First-principles data

Crystal & Symmetry & Case & Method & Result \\
\hline
SrIrCuO5 & C2/c & (110) surface plane, 10.1 Å thick layer & DFT (r2SCAN) & density of states within about 0.2 eV of the Fermi level 0.251 states/eV per atom; spin polarisation near the Fermi level -17.49 %; largest spin moment on one atom 1.046 μB \\
MgYNi2Si2 & P-3m1 & - & DFT (r2SCAN) & lattice constant a 4.037 Å; lattice constant c 6.628 Å; density 5.089 g/cm³; mean distance to the nearest neighbour 2.499 Å; shortest distance between two atoms 2.344 Å \\
AuGeP2 & I-42d & (110) surface plane, 9.8 Å thick layer & DFT (PBEsol) & density of states within about 0.2 eV of the Fermi level 0.288 states/eV per atom \\
Sr2CuGe2O7 & P-421m & - & DFT (PBEsol) & largest spin moment on one atom 0.615 μB \\